DFT results

Q: What does HSE06+D3(BJ) give for SiS2 (P21/c)?
A: The hole conductivity effective mass (directional harmonic mean) is 1.427 m_e.

Task: estimate the AK13 result for monoclinic Mg$_2$Ge$_3$O$_8$ (#12) (remark: doubtful).
Answer: hole conductivity effective mass (directional harmonic mean) 3.241 m_e

Q: What does GGA-PBEsol give for orthorhombic ordered AlP$_{0.6}$Sb$_{0.4}$ (#44)?
A: The hole conductivity effective mass (directional harmonic mean) is 0.324 m_e, the arithmetic mean of the Voigt and Reuss shear moduli is 37.71 GPa, the isotropic Young's modulus in the Voigt–Reuss–Hill (VRH) scheme is 96.08 GPa, the VRH Poisson's ratio is 0.274 and the Vickers hardness (empirical model) is 5.694 GPa.

Q: What does TASK give for NaLiTeF6 (P312)?
A: The hole conductivity effective mass (directional harmonic mean) is 2.464 m_e.

Task: estimate the r2SCAN meta-GGA result for monoclinic ordered In$_{0.5}$Ga$_{0.5}$VO$_4$ (#3).
Answer: hole conductivity effective mass (directional harmonic mean) 1.199 m_e and enthalpy of mixing ΔH$_{mix}$ from the P2/c end members InVO$_4$ and GaVO$_4$ 15.60 meV per atom

Task: estimate the r2SCAN meta-GGA result for orthorhombic CaSrBa$_2$P$_2$O (#71).
Answer: hole conductivity effective mass (directional harmonic mean) 0.329 m_e, arithmetic mean of the Voigt and Reuss shear moduli 33.29 GPa, isotropic Young's modulus in the Voigt–Reuss–Hill (VRH) scheme 82.29 GPa, enthalpy of mixing ΔH$_{mix}$ from the I4/mmm end members Ba$_2$Sr$_2$P$_2$O and Ba$_2$Ca$_2$P$_2$O 11.79 meV per atom, VRH Poisson's ratio 0.236 and v$_L$ (polycrystal) 4.797 km s⁻¹

Q: What does rSCAN give for cubic ZrSr$_6$O$_8$ (#225) (remark: doubtful)?
A: The hole conductivity effective mass (directional harmonic mean) is 1.354 m_e.

Task: estimate the r2SCAN+D3(BJ) result for orthorhombic digallium pentatelluride (#36) (remark: doubtful).
Answer: hole conductivity effective mass (directional harmonic mean) 0.497 m_e

Task: estimate the rVV10 result for orthorhombic sodium tin bromide (#36).
Answer: hole conductivity effective mass (directional harmonic mean) 1.118 m_e

Q: What does GGA-PBEsol give for YTaN2O (Pmc21)?
A: The hole conductivity effective mass (directional harmonic mean) is 0.892 m_e, the arithmetic mean of the Voigt and Reuss shear moduli is 69.17 GPa, the isotropic Young's modulus in the Voigt–Reuss–Hill (VRH) scheme is 184.0 GPa, the ω$_{max}$(Γ) of the simulation cell is 876.6 cm⁻¹, the VRH Poisson's ratio is 0.330 and the v$_L$ (polycrystal) is 5.792 km s⁻¹.

Q: What does r2SCAN meta-GGA give for InAl3GaSb5 (Cm)?
A: The hole conductivity effective mass (directional harmonic mean) is 0.163 m_e, the median energy of optical transitions is 3.686 eV and the enthalpy of mixing ΔH$_{mix}$ from the Imm2 end members InAl$_4$Sb$_5$ and InGa$_4$Sb$_5$ is 1.374 meV per atom.

Q: What does HSE06 hybrid DFT give for LuAlO3 (Pm-3m)?
A: The hole conductivity effective mass (directional harmonic mean) is 0.724 m_e.

Q: What does GGA-PBEsol give for K2Mg2AsBi (P4mm) (remark: doubtful)?
A: The hole conductivity effective mass (directional harmonic mean) is 0.482 m_e.

Task: estimate the DFT-LDA result for monoclinic Ga$_4$In$_2$Te$_5$Se (#8).
Answer: hole conductivity effective mass (directional harmonic mean) 0.304 m_e

Q: What does r2SCAN meta-GGA give for monoclinic Tl$_2$CSe$_3$ (#15) (remark: doubtful)?
A: The hole conductivity effective mass (directional harmonic mean) is 1.550 m_e.

Task: estimate the DFT-LDA result for orthorhombic ordered CsLiCd$_{0.5}$Hg$_{0.5}$Se$_2$ (#21).
Answer: hole conductivity effective mass (directional harmonic mean) 0.387 m_e

Q: What does r2SCAN meta-GGA give for tetragonal AlCuTeS (#81) (remark: doubtful)?
A: The hole conductivity effective mass (directional harmonic mean) is 0.441 m_e.

Task: estimate the r2SCAN+rVV10+SOC result for In3Bi2SbS6 (Cm) (remark: doubtful).
Answer: hole conductivity effective mass (directional harmonic mean) 0.230 m_e

Task: estimate the r2SCAN+rVV10+SOC result for trigonal ThLi$_2$Br$_6$ (#162).
Answer: hole conductivity effective mass (directional harmonic mean) 1.218 m_e

Q: What does WC give for tetragonal AlAsS$_4$ (#82) (remark: doubtful)?
A: The hole conductivity effective mass (directional harmonic mean) is 1.330 m_e.

Q: What does GGA-PBEsol give for monoclinic Sn$_3$HfO$_8$ (#3)?
A: The hole conductivity effective mass (directional harmonic mean) is 2.408 m_e and the enthalpy of mixing ΔH$_{mix}$ from the Pbcn end members SnO$_2$ and HfO$_2$ is 9.401 meV per atom.

Task: estimate the GGA-PBEsol result for monoclinic HfCu$_2$S$_2$Se (#12).
Answer: hole conductivity effective mass (directional harmonic mean) 0.407 m_e, arithmetic mean of the Voigt and Reuss shear moduli 23.35 GPa, isotropic Young's modulus in the Voigt–Reuss–Hill (VRH) scheme 61.23 GPa, VRH Poisson's ratio 0.311 and v$_L$ (polycrystal) 3.626 km s⁻¹

Q: What does GGA-PBEsol give for orthorhombic Cd$_3$PbSSe$_3$ (#25)?
A: The hole conductivity effective mass (directional harmonic mean) is 0.836 m_e.

Task: estimate the TASK result for a sheet of HfSeH2 (R-3m) (3 layers).
Answer: hole conductivity effective mass (directional harmonic mean) 0.433 m_e